Simulation summary

rhombohedral Na6 Np1 O6 (R-3); r2SCAN; valence-band separation E_v1 − E_v2 within the VBM spin channel: 0.90 eV; depth of the opposite-spin valence-band top below the VBM: 0.80 eV
monoclinic Gd2 Mg1 O6 Ti1 (P2_1/c); r2SCAN; valence-band separation E_v1 − E_v2 within the VBM spin channel: 0.00 eV